First-principles data

Crystal  Symmetry  Case  Functional  Remark  Result  experiment
Sn3Si7  I-4m2  -1% equibiaxial strain in (001)  HSE12s  -  calculated bandgap energy 0.0 eV  -
CsLiZnTe2  I-4m2  -  r2SCAN  -  cell volume per atom 32 Å³/atom  -
Fe2CaSi2  I4/mmm  under uniaxial strain of +2% in the [100] direction  PBEsol+SOC  -  total magnetic moment per atom 0.6 μ_B/atom  -
Sn4MgSe5  R-3m  -1% equibiaxial strain in (0001)  r2SCAN  -  cell length a 4.143 angstrom; c lattice constant 52.09 angstrom; density ρ 5.750 g/cc; mean NN distance 2.931 angstrom; shortest Sn–neighbor distance in the first coordination shell 2.981 angstrom; maximum distance from Sn to its first-shell neighbors 3.026 angstrom  -
Hf3Ge3N8  R-3m  -3% equibiaxial strain in (11-20)  SevenNet-0 (machine-learned potential)  -  cell volume per atom 12 Å³/atom  -
zinc metasilicate ilmenite  -  -  LDA  -  ΔEf -2.6 eV/atom  ZnSiO3 (phase not stated): formation enthalpy = -294.6 kcal/mol (298 K)
delafossite AgAlO2  R-3m  +2.4% biaxial strain in the (10-10) plane, other dimensions held  HSE06  -  calculated direct band gap 4.034 eV; E_strained − E_unstrained 17.25 meV per atom; average in-plane stress (tensile positive) 9.780 GPa  -
GaSr2Ba  P4mm  -  PET-OMAD-S (machine-learned potential)  -  ΔEf -0.2 eV/atom  -
AlZn2Mn3  Cmmm  -  r2SCAN+rVV10  -  electronic DOS in a window of about ±0.2 eV centered on the Fermi energy 0.525 states/eV per atom; spin polarization around the Fermi energy -45.15 %; maximum site-projected spin moment 3.425 μ_B  -
Mo2Ti3  R-3m  -  rMS-RPBEl  -  electronic DOS in a window of about ±0.2 eV centered on the Fermi energy 1.234 states/eV per atom  -
TlLiNaSb  R3m  -  r2SCAN  -  calculated bandgap energy 0.0 eV  -
Zn2Cd2SeTe3  P3m1  -  PBEsol  -  cell volume per atom 30 Å³/atom  -
Cu4TiS4  I-42m  -  r2SCAN  -  lowest optical phonon frequency at Γ (imaginary shown as negative) 79.11 cm-1; direction-averaged lattice contribution to the thermal conductivity at room temperature 3.757 W/(m·K); κph(300 K) perpendicular to the c axis 4.071 W/(m·K); lattice thermal conductivity κL along c at room temperature 3.128 W/(m·K); orientation-averaged phonon thermal conductivity at room temperature for isotopically pure material 3.782 W/(m·K)  -
Sn2Pb4S2Te3Se  C2  -  HSE06  doubtful: the cell and its end members may not have kept one structure  formation energy referenced to the Imm2 phases of Pb2SnSSe2 and Pb2SnSTe2 6.593 meV per atom  -
Ti2InTlO7  C2  -  PBEsol  -  ΔEf -2.2 eV/atom  -
Pd2Hf  I4/mmm  -  r2SCAN  -  (ρλ)_ab 10.41 10⁻¹⁶ Ω m²; ρ0λ along c 15.61 10⁻¹⁶ Ω m²  -